Computed values

| Crystal | Space group | System | Method | Remark | Result |
|---|---|---|---|---|---|
| pentatitanium trisilicide | P6_3/mcm | Bi incorporated on the Ti sublattice (Bi_Ti), the lowest of the inequivalent sites | RPBE on r²SCAN geometries | not checked against measurements | solution energy of Bi relative to bulk Bi and bulk Ti 3.38 eV |
| a-In-Zn-O (cation ratio In:Zn = 5:1) | - | In atom (neighbours O at 2.11, 2.19, 2.24, 2.39 and 2.45 Å; H at 1.77 Å; nearest metal In at 3.30 Å; 1.77 Å from the defect) at an O vacancy holding two H (charge 0; as two H on metals; the missing O was bonded to 2 In and 1 Zn; nearest metals Zn at 1.9 Å, In at 2.2 Å, In at 2.4 Å, Zn at 3.2 Å and In at 3.4 Å) | LAK ΔSCF on r²SCAN geometries | not checked against measurements; a learned potential made the glass; the structure isn't a minimum in HSE06 | ΔBE(In 3d) relative to the In mean in the defect-free film -0.05 eV |
| O_i in a-In-Ga-Zn-O (In:Ga:Zn = 2:1:3) | - | at a site where it rests at charge 0 as a peroxide ion, with O bonded to Zn at 1.98 Å, Zn at 2.06 Å, Zn at 2.07 Å, and O bonded to Zn at 1.92 Å, In at 2.20 Å | HSE06 | a learned potential made the glass; not checked against measurements, and a related check on crystals missed; a single hole may be bound too weakly; one site in one model | effective U of the defect -0.77 eV |
| a-In-Ga-O (cation ratio In:Ga = 3:1) | - | In atom (with a share of the trapped electrons; neighbours O at 2.08, 2.08 and 2.31 Å; nearest metal In at 2.66 Å; 3.72 Å from the defect) at interstitial H (charge -1; as a hydroxyl; nearest metals In at 2.5 Å, In at 2.5 Å, In at 2.8 Å, In at 3.0 Å and In at 3.3 Å) | r2SCAN | such values missed their lab check, which had only other elements; a learned potential made the glass; it may ionize in a larger cell; metals trap two of the electrons, and in HSE06 such forms are almost never as stable as charge +1; includes a lasting rearrangement of the glass | quadrupole coupling constant C_Q of ¹¹⁵In 565 MHz; asymmetry parameter η of the electric field gradient tensor 0.49 |
| zincblende gallium(III) arsenide | - | Be–S defect pair (Be_Ga–S_As), charge 0, C3v symmetry, local vibrational mode: the highest of 2, 2-fold degenerate | PBEsol at r²SCAN's lattice | - | harmonic wavenumber for a supercell of 64 lattice sites with single-k-point sampling 476 cm⁻¹ |
| HfF4 (-111) | - | reaction Hf(C2H5)2* + F* + C2H6(g) → Hf(C2H5)3* + HF(g) at a top Hf atom (originally bonded to 6 F), 1.78 nm² cell | rev-vdW-DF2//r²SCAN+rVV10 | not checked against measurements | reaction energy for uptake of the ligand 3.02 eV |
| molybdenum phosphide | P-6m2 | Cr hopping between interstitial positions | r2SCAN | - | chromium Bader net charge in the minimum-energy state 0.37 e; magnetic moment of the chromium atom in the minimum-energy configuration 0 μ_B; relaxation volume in the lowest-energy state 15.8 Å^3; shortest Cr-P distance in the lowest-energy state 2.13 angstrom; shortest Cr-Mo distance in the lowest-energy state 2.35 angstrom |
| amorphous In-Ga-Zn oxide (In:Ga:Zn = 3:1:1) | - | Ga atom (bonded to 5 O; 3.36 Å from the defect) at an O vacancy holding two H (charge 0; as two H on metals; the missing O was bonded to 2 In and 1 Ga; nearest metals In at 1.8 Å, Ga at 2.0 Å, In at 2.9 Å, Zn at 3.1 Å and In at 3.3 Å) | LAK on r²SCAN geometries | such values missed their lab check; a learned potential made the glass; includes a lasting rearrangement of the glass | quadrupole interaction constant C_Q of the ⁷¹Ga nucleus -17.7 MHz |
| pristine Co(0001) | - | N atom (bonded to 2 H and C, and to Co of the surface) of intact adsorbed BuNH2, coverage 1.19 per nm² | r²SCAN ΔSCF on r²SCAN+rVV10 geometries | its lab check passed, but had no case like this | EB(N 1s) (EF = 0, calibrated to one experimental line) 399.62 eV |
| diamond-cubic germanium | Fd-3m | In-vacancy complex (In_Ge–v_Ge), at the measured lattice, charge -2, spin 1/2, about C2h symmetry, nucleus: Ge with 3 Ge at 2.45 to 2.50 Å and 1 In at 2.86 Å, with the most spin, mean of 4 alike | DD-PBE0 on HSE06 geometries | probably depends on the cell's size; sensitive to the k-mesh | N↑ − N↓ in the atom's Voronoi cell 0.083 electrons |
| O vacancy near the interface of monoclinic-phase HfO2(001) on an amorphous SiO2 layer | - | 0.5 Å into the monoclinic HfO2 from interface 2, total charge 0, reaction: the O vacancy + H2 → 2 H on its cations | HISS | one path at one site in one model; not checked against measurements | TS energy referenced to the separated reactants, neutral site and gas-phase H2 1.49 eV; energy of the reaction-path end point relative to the neutral site and H2 at infinite separation -1.10 eV |
| reaction MoH2Cp2(g) + 2 SiH4(g) → MoSi2(s) + 10/3 CH3CCH(g) + 10/3 H2(g) | - | - | rev-vdW-DF2 | this method missed its lab check, putting depositions too far uphill | reaction energy (electronic) 2.51 eV; reaction free energy ΔG(T = 200 °C, pi = 1 bar for each gas) -0.29 eV; reaction free energy ΔG(T = 300 °C, pi = 1 bar for each gas) -0.86 eV; reaction free energy ΔG(T = 400 °C, pi = 1 bar for each gas) -1.44 eV |
| outward C diffusion at the (111) surface of ferromagnetic Ni | - | 2.1 C atoms/nm², from its most stable site 2.15 to 4.3 Å deep to that up to 2.15 Å deep | RPBE + harmonic transition-state theory on rescaled rev-vdW-DF2 geometries and vibrations | the same calculation in rev-vdW-DF2 missed its lab check | decadic logarithm of the 200 °C rate coefficient in s⁻¹ -6.1; decadic logarithm of the 300 °C rate coefficient in s⁻¹ -2.7; decadic logarithm of the 400 °C rate coefficient in s⁻¹ -0.4 |
| CuPd | Pm-3m | cleavage on the (110) plane, cut between atomic planes 2.11 Å apart, with Cu and Pd outermost on both sides | RPBE on rescaled r²SCAN geometries | not checked against measurements | work of cleavage into two relaxed (1×1) surfaces 2.36 J/m2; ideal work of separation W_sep to create two unrelaxed surfaces 2.37 J/m2; ideal cleavage strength (rigid separation, estimated at the opening where the r2SCAN stress peaks) 18.7 GPa |
| h-boron nitride | - | Mg–H defect pair (Mg_B–H_i), at the measured lattice, charge -1, spin 1/2, about Cs symmetry, nucleus: Mg with 4 N at 1.95 to 2.25 Å and 1 H at 2.07 Å, part of the defect, 2.36 Å from the atom with the most spin | DD-PBE0 on HSE06 geometries | this charge is never the stable one; the isotropic part lacks core polarization | ²⁵Mg isotropic hyperfine coupling constant -56.9 MHz; b(²⁵Mg) = (A∥ − a)/2 -4.22 MHz |
| F-bearing fluorinated hexagonal La2O3(0001), restructured, after each of 3.3 O per nm² was replaced by 2 F | - | 1.20 nm² cell | r²SCAN+rVV10 | a rebuilt layer, which a real surface needn't reach; from a provisional projection; the slab may be too thin | mean ICOHP per F–La bond for added F coordinated to 4 La and lying more than 0.6 Å below at least one of them -2.18 eV; mean F–La bond index ICOBI for added F located more than 0.6 Å below the topmost of its 4 bonded La 0.23 |
| monoclinic zirconium oxide | - | F–N defect pair (F_O–N_O), charge -1, spin 1/2, on the O site with 4 Zr at a mean 2.21 Å and the O site with 3 Zr at a mean 2.09 Å, about C1 symmetry, nucleus: Zr with 7 O at 2.08 to 2.26 Å, 3.24 Å from the atom with the most spin | HSE06 | not checked against measurements | quadrupolar coupling constant of ⁹¹Zr -15.0 MHz; ηQ 0.56 |
| fragmentation of adsorbed Al(CH2CHCH2)(C2H5)2 into Al(C2H5)2 and CH2CHCH2 adspecies on Al-terminated NiAl(100) | - | - | harmonic transition-state theory on r²SCAN+rVV10//rev-vdW-DF2 | the same calculation in rev-vdW-DF2 missed its lab check on barriers | log10 of the rate constant of the forward reaction in s⁻¹ at 200 °C 13.0; log10 of the rate constant of the forward reaction in s⁻¹ at 300 °C 13.1; log10 of the rate constant of the forward reaction in s⁻¹ at 400 °C 13.1; common logarithm of the rate constant of the back reaction in s⁻¹ per site, at 300 °C and unit coverages 6.4; log10 of the reaction probability per gas-surface collision at 300 °C 0.0 |
| near-interface Ge vacancy, HfO2/SiO2 on (001) Si0.5Ge0.5 strained to the Si lattice | - | 1.7 Å into the Si0.5Ge0.5 from interface 1, the upper (001) face of Si0.5Ge0.5 against SiO2, at a site bonded to 4 Si | HISS | one site in one model; shallow levels aren't counted; includes a wider rearrangement of the stack | stable charge state at the VBM of Si0.5Ge0.5 0.00 e; charge state with the lowest formation energy for EF at the CBM of Si0.5Ge0.5 -1 e |
| amorphous HfO2 with a surface OH density of 6.7 nm⁻² | - | F atom (bonded to Si, and to Hf of the surface) of intact adsorbed SiMe3F, coverage 0.84 per nm² | PBEsol ΔSCF on r²SCAN+rVV10 geometries | not checked against measurements; one small patch, and a learned potential made the glass | core-level F 1s binding-energy shift (relative to F bonded to Si in gaseous SiMe3F) -0.40 eV |
| reactant complex of the gas-phase abstraction Ir(EtCp)(CO)2 + Cl → Ir(cyclo[C(CHCH3)CHCHCHCH])(CO)2 + HCl | - | doublet | ωB97X-D3(BJ) | - | interatomic distance R(C-H) for the bond cleaved during the reaction 1.10 angstrom; MBO of the C–H bond that breaks in the reaction 0.92; Cl–H separation for the bond created by the reaction 2.75 angstrom; Mayer bond order of the new Cl–H bond made by the reaction 0.02 |
| reactant complex of the gas-phase reaction MoCp2 + B(OH)(OSiH3)2 → MoH(OB(OSiH3)2)Cp2 | - | triplet; second reactant: a molecular model of boron's hydroxyl; surface modeled: silica | ωB97X-D3(BJ) | - | interatomic distance R(H-O) for the bond cleaved during the reaction 0.98 angstrom; MBO of the H–O bond that breaks in the reaction 0.86; Mo–H separation for the bond created by the reaction 2.69 angstrom; Mayer bond order of the new Mo–H bond made by the reaction 0.06; Mo–O separation for the bond created by the reaction 3.66 angstrom; Mayer bond order of the new Mo–O bond made by the reaction 0.00 |
| a 5-atom Ti cluster on monolayer WS2 | - | lowest form found, unreacted with the surface | PBEsol | the same calculation in r2SCAN+rVV10 missed its lab check; the intact adatom is only metastable; rests on an intact structure that is metastable against reacting with the surface | Eb = [n E_adatom/slab − E_cluster/slab − (n − 1) E_slab]/n 1.70 eV; reaction energy for cluster(N) → cluster(N−1) + isolated adatom, all adsorbed 2.20 eV |
| elementary reaction AlCpCl2* → AlCl2* + (Cp)* at the Al/Ru-terminated (110) face of RuAl | - | - | harmonic transition-state theory on r²SCAN+rVV10//rev-vdW-DF2 | the same calculation in rev-vdW-DF2 missed its lab check on barriers; a lower minimum than the products' lies just after the saddle; the slab's lower magnetic state isn't used | common logarithm of the rate constant of the back reaction in s⁻¹ per site, at 300 °C and unit coverages 9.3 |
| 4H-silicon carbide | P6_3mc | Sc–Sc defect pair (Sc_Si–Sc_Si), 4H polytype, charge -1, spin 1/2, on the quasi-cubic site of Si and the quasi-cubic site of Si, about C1 symmetry, nucleus: C with 4 Si at 1.89 to 1.92 Å, 3.04 Å from the atom with the most spin | HSE06 | - | smallest-magnitude principal value of the ¹³C hyperfine tensor 2.03 MHz; intermediate-magnitude principal value of the ¹³C hyperfine tensor 2.48 MHz; ¹³C hyperfine tensor eigenvalue with the largest absolute value 15.1 MHz; core polarisation term of the ¹³C isotropic HFCC -4.59 MHz |
| H2PO4⁻-induced splitting of the Si–N bond of the water-solvated silicon nitride cluster Si(NH2)2F-N(SiH3)2 | - | 3 further explicit waters, etchant at 1 mol/L, associative path | ωB97M-V/SMD//B3LYP-D4 | this method missed its lab check | G_rel of the 3rd intermediate (adduct, T = 25 °C, zero at isolated reactants) -61.8 kJ mol⁻¹; G_rel of the 4th intermediate (adduct, 25 °C, separated reactants as reference) -26.3 kJ mol⁻¹; free energy of TS5 (Si-N bond breaking) at 25 °C with respect to the separated reactants -11.1 kJ mol⁻¹; ΔG(separated reactants → product complex) at 25 °C -52.5 kJ mol⁻¹ |
| a-Ga-Zn-O (cation ratio Ga:Zn = 1:1) | - | O vacancy holding one H (charge 0; as H on metal; the missing O was bonded to 2 Ga and 1 Zn; nearest metals Ga at 1.8 Å, Ga at 1.8 Å, Ga at 3.5 Å, Zn at 3.6 Å and Zn at 3.6 Å) | HSE06 | not checked against measurements; a learned potential made the glass | relative energy referenced to the average of the two adjacent charge states (if positive, not stable at any Fermi level) 0.73 eV |
| bond scission of adsorbed AlF3 that gives AlF2* and F* on rhodium (100) | - | - | harmonic transition-state theory on r²SCAN+rVV10//rev-vdW-DF2 | the same calculation in rev-vdW-DF2 missed its lab check on barriers | log10 of the rate constant of the forward reaction in s⁻¹ at 200 °C 3.6; log10 of the rate constant of the forward reaction in s⁻¹ at 300 °C 5.2; log10 of the rate constant of the forward reaction in s⁻¹ at 400 °C 6.3; common logarithm of the rate constant of the back reaction in s⁻¹ per site, at 300 °C and unit coverages 11.0; log10 of the reaction probability per gas-surface collision at 300 °C 0.0 |
| a-In-Zn-O (cation ratio In:Zn = 2:1) | - | In atom (bonded to 6 O at 2.08 to 2.41 Å) (the higher in coupling of 2 such), defect-free, quenched sample 7 | HSE06 on r²SCAN geometries | such values missed their lab check, which had only other elements; a learned potential made the glass | quadrupole coupling constant C_Q of ¹¹⁵In -230 MHz |
| Te-site-doped CdTe (F-43m) with 4.5×10²⁰ Cl atoms per cm³ (3.12% of that sublattice) | - | periodic array of neutral dopants, at the undoped r2SCAN+rVV10 lattice, no spin-orbit coupling | LAK on r²SCAN geometries | not checked against measurements | host-core-aligned shift of the valence band maximum (VBM) with doping -0.062 eV; retained spectral weight at the valence band maximum (VBM) 95 %; Cl-projected weight of the valence-band edge 0.4 %; doping-induced conduction band edge shift (aligned at the host cores) -0.161 eV; CBM spectral weight 92 %; CBM weight on Cl 1.5 % |
| C-type yttrium(III) oxide | - | N–vacancy defect pair (N_O–v_Y), charge +1, spin 1/2, on the Y site with 6 O at a mean 2.28 Å, about C1 symmetry, nucleus: Y with 6 O at 2.22 to 2.44 Å and 1 N at 2.94 Å, 2.94 Å from the atom with the most spin | HSE06 | - | N↑ − N↓ in the atom's Voronoi cell 0.006 electrons; spin-up minus spin-down p occupation in the atom's PAW sphere -0.001 electrons; d-projected spin magnetization within the atom's PAW sphere 0.006 electrons; Nf↑ − Nf↓ in the atom's PAW sphere 0.001 electrons |
| amorphous Ga2O3 | - | O atom (bonded to 3 Ga; 1.86 Å from the defect) at interstitial H (charge +1; as a hydroxyl; nearest metals Ga at 2.5 Å, Ga at 2.5 Å, Ga at 2.7 Å, Ga at 2.9 Å and Ga at 3.1 Å) | LAK on r²SCAN geometries | such values missed their lab check; a learned potential made the glass; the sign means little, as η is near 1 | C_Q(¹⁷O) -2.44 MHz |